DFT results

antiparallel-stacked ZrSe2 bilayer (interlayer sliding, AbC AcB → AbC BaC), layers pressed together at 4 GPa, registry given from bottom to top, anions as capital letters
functional: optB86b-vdW
remark: the same calculation in r2SCAN+rVV10 missed its lab check; sensitive to the choice of valence shells
Frenkel–Kontorova width of a shear-type domain wall: 2.61 nm

an antiparallel bilayer of HfS2 sliding from AbC AcB to AbC BaC stacking, sites lettered from the bottom, anions in capitals
functional: optB86b-vdW
remark: the same calculation in r2SCAN+rVV10 missed its lab check; sensitive to the choice of valence shells
Frenkel–Kontorova width of a shear-type domain wall: 4.79 nm

antiparallel-stacked PtSe2 bilayer (interlayer sliding, AbC AcB → AbC BaC), with +2% biaxial strain applied, stacking notation starts at the bottom, capitals mark anions
functional: optB86b-vdW
remark: the same calculation in r2SCAN+rVV10 missed its lab check; sensitive to the choice of valence shells
Frenkel–Kontorova width of a shear-type domain wall: 2.71 nm

antiparallel-stacked PtS2 bilayer (interlayer sliding, AbC AcB → AbC BaC), stacking sequence read from the bottom up, capital letters denote anions
functional: r2SCAN+rVV10
remark: this method missed its lab check
Frenkel–Kontorova width of a shear-type domain wall: 3.29 nm

α-In2Se3/α-In2Se3 bilayer (top layer fourfold side down, bottom layer fourfold side up) undergoing interlayer translation from AcBbA BcCaB to AcBbA CaAbC, with -2% biaxial strain applied, stacking notation starts at the bottom, capitals mark anions
functional: DFT-LDA
remark: the same calculation in r2SCAN+rVV10 missed its lab check; a layer's own planes slip at some shifts, so it may keep its form only by symmetry
Frenkel–Kontorova width of a shear-type domain wall: 3.66 nm

bilayer of α-In2Se3-type Ga2S3 (fourfold side up) on α-In2Se3-type Ga2S3 (fourfold side down) sliding from AbBcA BaCcB to AbBcA CbAaC stacking, stacking sequence read from the bottom up, capital letters denote anions
functional: rev-vdW-DF2
remark: the same calculation in r2SCAN+rVV10 missed its lab check; sensitive to the choice of valence shells
Frenkel–Kontorova width of a shear-type domain wall: 3.85 nm

parallel-oriented WS2 bilayer during a lateral shift of its top layer from AbA BcB to AbA CaC stacking, with -2% biaxial strain applied, stacking notation starts at the bottom, capitals mark anions
functional: rev-vdW-DF2
remark: the same calculation in r2SCAN+rVV10 missed its lab check; sensitive to the choice of valence shells
Frenkel–Kontorova width of a shear-type domain wall: 4.55 nm

parallel-oriented MoSe2 bilayer during a lateral shift of its top layer from AbA BcB to AbA CaC stacking, with +4% biaxial strain applied, stacking notation starts at the bottom, capitals mark anions
functional: rev-vdW-DF2
remark: the same calculation in r2SCAN+rVV10 missed its lab check; sensitive to the choice of valence shells
Frenkel–Kontorova width of a shear-type domain wall: 3.14 nm

R-type H-MoTe2 homobilayer undergoing interlayer translation from AbA BcB to AbA CaC registry, with +2% biaxial strain applied, stacking notation starts at the bottom, capitals mark anions
functional: DFT-LDA
remark: the same calculation in r2SCAN+rVV10 missed its lab check
Frenkel–Kontorova width of a shear-type domain wall: 2.73 nm

antiparallel-stacked SnSe2 bilayer (interlayer sliding, AbC AcB → AbC BaC), layers pressed together at 8 GPa, registry given from bottom to top, anions as capital letters
functional: optB86b-vdW
remark: the same calculation in r2SCAN+rVV10 missed its lab check; sensitive to the choice of valence shells
Frenkel–Kontorova width of a shear-type domain wall: 1.52 nm

0°-aligned BN bilayer undergoing interlayer slip from Ab-Bc to Ab-Ca stacking, with -4% biaxial strain applied, stacking notation starts at the bottom, capitals mark anions
functional: DFT-LDA
remark: the same calculation in r2SCAN+rVV10 missed its lab check
Frenkel–Kontorova width of a shear-type domain wall: 6.92 nm

an antiparallel bilayer of HfSe2 sliding from AbC AcB to AbC BaC stacking, under a vertical pressure of 8 GPa, sites lettered from the bottom, anions in capitals
functional: rev-vdW-DF2
remark: the same calculation in r2SCAN+rVV10 missed its lab check; sensitive to the choice of valence shells
Frenkel–Kontorova width of a shear-type domain wall: 2.07 nm

a bilayer of WSSe (S-W-Se from the bottom) on WSSe (Se-W-S from the bottom) sliding from AbA BcB to AbA CaC stacking, sites lettered from the bottom, anions in capitals
functional: rev-vdW-DF2
remark: the same calculation in r2SCAN+rVV10 missed its lab check; sensitive to the choice of valence shells
Frenkel–Kontorova width of a shear-type domain wall: 4.03 nm

R-type (parallel) bilayer InSe sliding from the AbbA BccB state to the AbbA CaaC state, layers pressed together at 1 GPa, registry given from bottom to top, anions as capital letters
functional: DFT-LDA
remark: the same calculation in r2SCAN+rVV10 missed its lab check
Frenkel–Kontorova width of a shear-type domain wall: 2.58 nm

a parallel bilayer of MoS2 sliding from AbA BcB to AbA CaC stacking, at +2% biaxial strain, sites lettered from the bottom, anions in capitals
functional: rev-vdW-DF2
remark: the same calculation in r2SCAN+rVV10 missed its lab check; sensitive to the choice of valence shells
Frenkel–Kontorova width of a shear-type domain wall: 3.55 nm

a parallel bilayer of WSe2 sliding from AbA BcB to AbA CaC stacking, under a vertical pressure of 4 GPa, sites lettered from the bottom, anions in capitals
functional: rev-vdW-DF2
remark: the same calculation in r2SCAN+rVV10 missed its lab check; sensitive to the choice of valence shells
Frenkel–Kontorova width of a shear-type domain wall: 2.55 nm

bilayer of α-In2Se3-type In2S3 (fourfold side down) on α-In2Se3-type In2S3 (fourfold side up) sliding from AcBbA BcCaB to AcBbA CaAbC stacking, stacking sequence read from the bottom up, capital letters denote anions
functional: optB86b-vdW
remark: the same calculation in r2SCAN+rVV10 missed its lab check; a layer's own planes slip at some shifts, so it may keep its form only by symmetry; sensitive to the choice of valence shells
Frenkel–Kontorova width of a shear-type domain wall: 3.54 nm

bilayer of MoSSe (Se-Mo-S from the bottom) on MoSSe (S-Mo-Se from the bottom) sliding from AbA BcB to AbA CaC stacking, stacking sequence read from the bottom up, capital letters denote anions
functional: r2SCAN+rVV10
remark: this method missed its lab check
Frenkel–Kontorova width of a shear-type domain wall: 4.34 nm

parallel bilayer of WSi2N4 sliding from AbBcBbA BcCaCcB to AbBcBbA CaAbAaC stacking, stacking sequence read from the bottom up, capital letters denote anions
functional: optB86b-vdW
remark: the same calculation in r2SCAN+rVV10 missed its lab check; sensitive to the choice of valence shells
Frenkel–Kontorova width of a shear-type domain wall: 7.40 nm

R-type (parallel) bilayer GaS sliding from the AbbA BccB state to the AbbA CaaC state, stacking sequence read from the bottom up, capital letters denote anions
functional: DFT-LDA
remark: the same calculation in r2SCAN+rVV10 missed its lab check
Frenkel–Kontorova width of a shear-type domain wall: 4.34 nm

bilayer of α-In2Se3-type Ga2Se3 (fourfold side up) on α-In2Se3-type Ga2Se3 (fourfold side down) sliding from AbBcA BaCcB to AbBcA CbAaC stacking, stacking sequence read from the bottom up, capital letters denote anions
functional: rev-vdW-DF2
remark: the same calculation in r2SCAN+rVV10 missed its lab check; sensitive to the choice of valence shells
Frenkel–Kontorova width of a shear-type domain wall: 3.48 nm